{"formula": "F-43m phase of GaAs with Bi-for-As substitution at 6.25% of the As positions (doping level 1.4×10²¹ cm⁻³)", "case": "periodic array of neutral dopants, at the undoped r2SCAN lattice, no spin-orbit coupling", "xc": "DFT (r2SCAN)", "remark": "not checked against measurements", "zone-folding-corrected conduction-band group velocity relative to the undoped band's, at the Fermi level that one electron per dopant would give": 1.02, "spectral weight retained by the unfolded CB at the energy that one electron per dopant would fill it to [%]": 95, "site-projected CB weight on Bi (at the filling level for 1 electron/dopant) [%]": 2.1, "CB weight on replaced host atom (undoped, at EF for n = N_dopant) [%]": 2.4}
{"formula": "GaAs (F-43m) with Cd on 3.7% of the Ga sites (8.1×10²⁰ cm⁻³)", "case": "periodic array of neutral dopants, at the undoped r2SCAN lattice, no spin-orbit coupling", "xc": "TASK on r²SCAN geometries", "remark": "not checked against measurements", "Fermi-surface band velocity as a fraction of the undoped band's, corrected for folding by the dopant superlattice": 0.96, "Bloch character of the unfolded band at the Fermi energy [%]": 83, "Cd contribution to the band at the Fermi level [%]": 5.4, "host band weight on the substitution site before doping (at the Fermi surface) [%]": 1.0}
{"formula": "Sb-doped SnO₂ (P42/mnm, 3.12% of Sn sites substituted, 8.6×10²⁰ cm⁻³)", "case": "periodic array of neutral dopants, at the undoped r2SCAN lattice, no spin-orbit coupling", "xc": "HSE06 on r²SCAN geometries", "remark": "not checked against measurements", "Fermi-surface band velocity as a fraction of the undoped band's, corrected for folding by the dopant superlattice": 1.02, "Bloch character of the unfolded band at the Fermi energy [%]": 95, "Sb contribution to the band at the Fermi level [%]": 5.8, "host band weight on the substitution site before doping (at the Fermi surface) [%]": 1.8}
{"formula": "SnO₂:As (P42/mnm, 4.17% of the Sn sublattice, [As] = 1.1×10²¹ cm⁻³)", "case": "periodic array of neutral dopants, at the undoped r2SCAN lattice, no spin-orbit coupling", "xc": "HSE06 on r²SCAN geometries", "remark": "not checked against measurements", "Fermi-surface band velocity as a fraction of the undoped band's, corrected for folding by the dopant superlattice": 0.98, "Bloch character of the unfolded band at the Fermi energy [%]": 71, "As contribution to the band at the Fermi level [%]": 13, "host band weight on the substitution site before doping (at the Fermi surface) [%]": 2.3}
{"formula": "In-substituted Si₃Ge (P-4m2, 6.25% of Ge atoms replaced, dopant density 7.5×10²⁰ cm⁻³)", "case": "ordered alloy, periodic array of neutral dopants, at the undoped r2SCAN lattice, no spin-orbit coupling", "xc": "TASK on r²SCAN geometries", "remark": "not checked against measurements", "Fermi-surface band velocity as a fraction of the undoped band's, corrected for folding by the dopant superlattice": 0.97, "Bloch character of the unfolded band at the Fermi energy [%]": 80, "In contribution to the band at the Fermi level [%]": 8.1, "host band weight on the substitution site before doping (at the Fermi surface) [%]": 2.2}
{"formula": "Si3Ge (P-4m2) with P on 4.17% of the Si sites (1.5×10²¹ cm⁻³)", "case": "ordered alloy, periodic array of neutral dopants, site beside 4 Si, at the undoped r2SCAN lattice, site symmetry -42m, no spin-orbit coupling", "xc": "DFT (r2SCAN)", "remark": "not checked against measurements; another form is close in energy, and other methods may prefer it", "Fermi-surface band velocity as a fraction of the undoped band's, corrected for folding by the dopant superlattice": 0.97, "Bloch character of the unfolded band at the Fermi energy [%]": 96, "P contribution to the band at the Fermi level [%]": 5.1, "host band weight on the substitution site before doping (at the Fermi surface) [%]": 2.1}